{"compound": "a-InGaZnO4 at a low density of 5.53 g/cm³", "system": "In atom (bonded to 5 O; to 6 O without the defect; 2.52 Å from the defect) at an O vacancy (charge +2; the missing O was bonded to 2 In, 1 Ga and 1 Zn; nearest metals Zn at 2.2 Å, In at 2.5 Å, In at 2.6 Å, Ga at 3.0 Å and Ga at 3.3 Å)", "method": "r2SCAN", "remark": "not checked against measurements; a learned potential made the glass; includes a lasting rearrangement of the glass; without the cell's charged background, about 0.2 eV higher per unit of positive charge; with the core hole its sign may differ", "initial-state In 1s core-level shift (CLS) from the mean In binding energy in the defect-free film [eV]": 0.28, "initial-state In 1s core-level binding energy shift relative to the same atom in the defect-free structure [eV]": 0.11}